Task: estimate the DD-PBE0 on HSE06 geometries result for the Mg_Hf-Ta_Hf complex in ferroelectric orthorhombic HfO₂ (charge 0, spin 1/2, about C1 symmetry, nucleus: Hf with 7 O at 2.02 to 2.26 Å, 2.24 Å from the atom with the most spin) (remark: this charge is never the stable one; the electron may be partly the host's own).
Answer: integrated spin magnetization in the atom's Voronoi volume -0.010 electrons

Task: estimate the HSE06 result for Mg on Si's site in 3C-SiC (space group F-43m) (3C polytype, charge 0, spin 1, about C3v symmetry, nucleus: Si with 4 C at 1.89 Å, 3.43 Å from the atom with the most spin, mean of 3 alike).
Answer: integrated spin magnetization in the atom's Voronoi volume -0.001 electrons, l = 1 component of the spin population in the atom's PAW sphere -0.001 electrons and d-projected spin magnetization within the atom's PAW sphere 0.001 electrons

Q: What does DD-PBE0 on HSE06 geometries give for the B_Si-Se_Si complex in diamond cubic Si (charge 0, spin 1/2, about Cs symmetry, nucleus: Si with 3 Si at 2.34 to 2.35 Å and 1 Se at 2.51 Å, 4.02 Å from the atom with the most spin) (remark: probably depends on the cell's size)?
A: The integrated spin magnetization in the atom's Voronoi volume is 0.091 electrons.

Q: What does r2SCAN on HSE06 geometries give for the N_O-Si_Hf complex in HfZrO₄ (space group Pc, monoclinic) (polar orthorhombic phase, Hf and Zr in alternate (001) planes, charge +2, spin 1/2, on the O site with 2 Hf and 2 Zr at a mean 2.19 Å, about C1 symmetry, nucleus: Hf with 7 O at 2.09 to 2.24 Å, 3.5 Å from the atom with the most spin)?
A: The integrated spin magnetization in the atom's Voronoi volume is 0.002 electrons.

Q: What does r2SCAN on HSE06 geometries give for the Y_Al-v_O complex in α-Al₂O₃ (space group R-3c, rhombohedral) (charge -1, spin 1/2, about C1 symmetry, nucleus: Y with 7 O at 2.12 to 2.99 Å, part of the defect and with the most spin)?
A: The integrated spin magnetization in the atom's Voronoi volume is 0.363 electrons.